r2SCAN+rVV10 gives RbPu2Cl5 (I4/mcm) an E_f of -2.34 eV/atom.

r2SCAN+rVV10 shifted to the HSE06 gap gives CaSnI4 (P2/m) a n∞ of 2.28, an ion-clamped dielectric constant of 5.22, a refractive index n (λ = 589 nm) of 2.45, a static electronic birefringence of 0.068, a birefringence at a wavelength of 589 nm of 0.091 and a Vd of 10.

r2SCAN gives Nb2Mn3Fe (P6_3/mmc) an EFG tensor eigenvalue Vzz for Nb of 0.98 ×10²¹ V/m², a Nb quadrupolar asymmetry parameter ηQ of 0.29, a size of the Nb NMR quadrupolar coupling CQ of 7.61 MHz, a max. NQR freq. (Nb) of 1.26 MHz, an EFG tensor eigenvalue Vzz for Mn of -1.97 ×10²¹ V/m² and a Mn quadrupolar asymmetry parameter ηQ of 0.70.

r2SCAN predicts that KLiO (Cmce) has a me* of 0.48 m₀.

r2SCAN+rVV10 predicts that Rb3OCl (Pnma) has an electron effective mass along a of 0.39 m₀, an effective electron mass in the c direction of 0.40 m₀ and an effective mass of electrons along the crystallographic b axis of 0.40 m₀.

r2SCAN gives Rh2AuSi4 (R-3m) a DOS at the Fermi level of 0.32 per eV per atom.

r2SCAN shifted to the HSE06 gap gives KBaCuH4 (P2_1/m) a n∞ of 1.90, an ion-clamped dielectric constant of 3.60, a refractive index n (λ = 589 nm) of 1.99, a static electronic birefringence of 0.071, a birefringence at a wavelength of 589 nm of 0.088 and a Vd of 12.

r2SCAN gives BaAg4Al9 (I4/mcm) an ε″ (interband, 3 eV) of 14 and an ε″ (interband, 5 eV) of 3.3.

r2SCAN+U+rVV10 predicts that K2Mn3Br8 (C2/m) has a net magnetic moment μ of 0.00 μB per atom.

r2SCAN+U predicts that Mo5O12F3 (P1) has a me* (DOS) of 2.3 m₀, an effective density of states in the conduction band at 300 K of 9e+19 cm^-3, an energy difference from the first conduction band to the next with the same spin of 0.14 eV, a hole eff. mass of 1.0 m₀, a mdh* of 3.5 m₀ and an effective density of states for holes at T = 300 K of 1.6e+20 cm^-3.

r2SCAN gives SrAu3In3 (Pmmn) an ε″ (interband, 0.5 eV) of 74, an ε″ (interband, 0.75 eV) of 55, an ε″ (interband, 1 eV) of 55, an ε″ (interband, 1.25 eV) of 39, an ε″ (interband, 1.5 eV) of 26 and an ε″ (interband, 2 eV) of 13.

r2SCAN predicts that Sc2RhCu (Pmma) has a free-carrier plasma energy without interband screening of 4.65 eV, a minimum Drude plasma frequency over polarization directions of 3.75 eV, a lowest plasmon excitation energy of 12.52 eV, a −ε1/ε2 at 633 nm of 0.63, a solar absorptance αs (opaque) of 40 % and a VLT (10 nm film) of 47 %.